Calculated properties

## Y6CoBr10 in P-1, (010) surface, 8.0 Å film
HISS results
remark: doubtful: it includes the strain energy of another functional's geometry
surface energy σ: 0.08 J/m2

## MgPb2Sn2S5 in R3m, (11-20) surface, 8.0 Å film
LDA results
remark: doubtful: it includes the strain energy of another functional's geometry
surface energy σ: 0.55 J/m2